DFT results

P4/mbm Nb3B2(100) on P63/mmc InGaO3(10-10) by r2SCAN+rVV10 with HSE06 band edges (remark: this method failed a lab check: a barrier's change between two metals on one substrate) => Schottky barrier Φ<sub>n</sub> 0.12 eV, Schottky barrier Φ<sub>p</sub> 3.18 eV
Ir(001) on MoC(10−11) (tungsten carbide type) by r2SCAN+rVV10 (remark: this method failed its lab check) => reversible work per unit area to separate the interface into two free surfaces 5.78 J/m2, min(W<sub>sep</sub>, 2γ_metal) 5.78 J/m2, equilibrium contact angle 51 °
ErGa<sub>3</sub>–c-BN(001) interface by r²SCAN => interfacial energy σ 3.05 J/m2
AlGa<sub>3</sub>N<sub>4</sub>(010) [wurtzite (11-20)] with an InGaP<sub>2</sub>(100) [zincblende (110)] overlayer by r2SCAN+rVV10 => work per unit area to separate the interface into two free surfaces 1.33 J/m2, shortest interatomic distance across the interface 1.76 angstrom, interfacial dipole 0.46 eV